First-principles data

With HSE06 ΔSCF on r²SCAN geometries, we obtain for an O atom (neighbours Ga at 1.87 Å (which has 4 O), Ga at 2.01 Å (5 O), Ga at 2.09 Å (5 O), In at 2.34 Å (6 O); 2.43 Å from the defect) at interstitial H (charge -1; as H on metal; nearest metals Ga at 1.7 Å, In at 2.3 Å, Ga at 2.5 Å, In at 2.8 Å and In at 3.1 Å) in indium gallium oxide (amorphous, 1 In per 5 Ga) (remark: not checked against measurements; a learned potential made the glass; usually not the lowest form at this charge; without the cell's charged background, about 0.2 eV higher per unit of positive charge) a ΔEB(O 1s) with respect to the pristine-film O average of -0.41 eV. Calculations on the reaction Mo(C6H6)* → Mo* + C6H6* on Mo/N-terminated β-Mo2N(001) with rev-vdW-DF2 (remark: this method missed its lab check; DFT didn't follow the whole path) yield an activation barrier relative to the adsorbed reactant of 0.63 eV. Calculations on RhCl(PF3)2* → Rh(PF3)2* + Cl* on Rh(111) precovered with 5.1 H/nm² (1.57 nm² cell) with harmonic transition-state theory on optB88-vdW//rev-vdW-DF2 (remark: the same calculation in rev-vdW-DF2 missed its lab check on clean surfaces' barriers; it may split as it lands; may be too fast, as any rise to the separated fragments isn't counted) yield a log10 of the forward rate constant in s⁻¹ at 200 °C of 12.0, a log10 of the forward rate constant in s⁻¹ at 300 °C of 12.2 and a log10 of the forward rate constant in s⁻¹ at 400 °C of 12.3. With B2GP-PLYP-D3(BJ)//ωB97X-D3(BJ), we obtain for electron-impact dissociative attachment of InBr3 gas forming InBr2 and Br⁻ (remark: not checked against measurements) a thermochemical reaction threshold ΔE(0 K) of -0.12 eV. Calculations on a Zn atom (bonded to 4 O; 3.46 Å from the defect) at an O vacancy (charge 0; the missing O was bonded to 4 Zn; nearest metals Zn at 1.5 Å, Zn at 1.8 Å, Zn at 2.0 Å, Zn at 2.4 Å and Zn at 3.2 Å) in indium zinc oxide (amorphous, 1 In per 5 Zn) with r2SCAN meta-GGA (remark: not checked against measurements; a learned potential made the glass; with the core hole its sign may differ) yield an initial-state zinc 1s core-electron binding energy minus its mean value in the film without defects of 0.42 eV and a Zn 1s BE shift (initial state only, same atom, defective minus pristine) of 0.01 eV. Calculations on the reaction N-InMe2* + NH3 → N-InMe(NH2)* + CH4 (co-reactant's ligand exchange; following N-H* + InMe3 → N-InMe2* + CH4; the grafted In is bonded to one N and two NH2 of the surface) on β-Si3N4(0001), surface coverage 6.0 NH2 nm⁻² and 6.0 NH nm⁻² (1.50 nm² cell) with r²SCAN+rVV10 yield a ΔZPE‡ (transition state minus adsorbed state) of -0.15 eV, a zero-point correction to ETS, with the separated reactants as the zero of energy of -0.07 eV, a ΔE_ZPE of adsorption, prior to reaction of 0.08 eV and a zero-point energy correction to the reaction energy from the separated reactants to the separated products of 0.00 eV. Calculations on *CHCHC → *CHC + *CH on the Si-terminated (112) facet of tetragonal-phase MoSi2 with rev-vdW-DF2 (remark: this method missed its lab check; a much lower path may exist) yield an activation barrier relative to the adsorbed reactant of 2.35 eV. With r2SCAN meta-GGA, we obtain for O on Si's site at the single Shockley stacking fault (4,2) on (0001) in SiC (P6_3mc) (6H polytype, Zhdanov numbers counted towards the Si face, charge 0) a Q_Bader(O), site nearest the fault plane of -0.85 e, a dNN(O), site closest to fault plane of 1.55 Å, a QTAIM charge of O at a site remote from the fault of -0.85 e, a dNN(O) far from the fault of 1.548 Å and a relaxation volume Ω_rel in the bulk-like region distant from the fault of 1.1 Å^3. With r²SCAN on r²SCAN+rVV10 geometries, we obtain for a C atom (in C2H6Si; bonded to 3 H and Si; one of 2 alike) of reacted SiMe3Cl (split into C2H6Si (on Ru), CH3 (on Ru) and Cl (on Al and Ru)) on bare RuAl(110) surface (coverage 1.00 per nm²) (remark: other products may be lower) a ground-state QTAIM charge of C of -0.71 e, a Bader charge on core-ionised C, counting the hole's positive charge of -1.38 e and a Bader electron gain ΔN of the adsorbate in response to core ionization (overestimates the transferred charge) of 0.71. With r²SCAN ΔSCF on HSE06 geometries, we obtain for an O atom (bonded to 4 Hf at 2.11 to 2.59 Å; 4.5 Å from the defect's centre; 3.4 Å into the amorphous HfO2 from the interface) at an O vacancy (charge +1; spin moment 1 μB; 4.1 Å into the amorphous HfO2 from the interface) in a stack of amorphous HfO2 film on amorphous Al2O3 (remark: atoms' shifts narrowly missed their lab check; one small model of the interface; the mean of any spin-split line; includes a wider rearrangement of the stack) an O 1s chemical shift relative to the same atom in the absence of the defect of 0.22 eV. Calculations on In(NMe2)3 adsorbed on bare β-Ga2O3(010) (coverage 0.73 per nm², intact) with HSE06-D3//r²SCAN+rVV10 (remark: not checked against measurements; counts from the monomer, though the vapour can be largely dimers; the surface is metastable, as it has a lower form) yield an energy of adsorption, negative when adsorption is favorable of -5.87 eV. Calculations on A15 Mo3Ge ((001) top surface, current along [100], single crystal with fully diffuse surfaces) with r²SCAN + a Boltzmann size-effect model (remark: not checked against measurements; its bulk resistivity comes from a calculation that missed its lab check) yield a resistivity at 295 K for a film thickness of 5 nm of 25.1 μΩ-cm, a resistivity at 295 K for a film thickness of 10 nm of 20.0 μΩ-cm and a resistivity at 295 K for a film thickness of 20 nm of 17.4 μΩ-cm.